Computed values

Calculations on ScTaFe4 (P63mc, #186) with PBEsol yield a magnetic moment of 0.97 μB/atom.
With PBE, we obtain for Co3Pd2Ni2 (R3m, #160) (-1.6% biaxial strain in the (0001) plane) a magnetic moment of 1.03 μB/atom.